| compound | space group | system | functional | remark | result | measured |
|---|---|---|---|---|---|---|
| ordered Ta0.5Nb0.5WC2 | #10 | - | DFT (r2SCAN) | - | DOS within ~0.2 eV of E_F 0.390 states/eV per atom | - |
| willemite-II Si3N4 | I-43d | +1% uniaxial strain along [111] | PET-OMAD-S (machine-learned potential) | - | lowest zone-center optical phonon frequency (negative if imaginary) 264.1 cm-1 | - |
| ordered WSe1.5Te0.5 | - | 2D sheet, in-plane uniaxial ε = +3%, ⊥ shortest lattice translation, other dimensions kept constant | HSE06@PBE | doubtful | E_vac − E_CBM 3.5 eV | - |
| CdPTe3 | C2/m | -4.5% biaxial strain in the (001) plane | revPBE+D3 | doubtful: the gap is so narrow that the bands may be crossed or inverted | calculated E_g^dir 0.299 eV | - |
| Al3BAs4 | #215 | - | PBEsol+D3 | - | ΔH_f -0.2 eV atom⁻¹ | - |
| delafossite cuprous aluminate | #166 | - | DFT (PBE) | - | unit cell dimension a 2.882 Å; c-axis lattice parameter 17.09 Å; calculated density 4.964 g/cm^3; ⟨d_NN⟩ 1.891 Å | a = 2.858, c = 16.958 Å (delafossite), density 5.06 g/cm³ (delafossite) |
| ordered YIn0.5Ga0.5O3 | #187 | +2% equibiaxial strain in (0001) | DFT (PBEsol) | - | directional harmonic mean hole mass ⟨1/m_h*⟩⁻¹ 1.080 m_0; strain energy E_s 6.490 meV atom⁻¹; average in-plane stress (tensile positive) 3.957 GPa | - |
| Si3C2Sn | P3m1 | -2.4% biaxial strain in the (0001) plane | DFT (PBE) | - | DOS within ~0.2 eV of E_F 0.134 states/eV per atom; strain energy E_s 10.89 meV atom⁻¹; average in-plane stress (tensile positive) -4.863 GPa | - |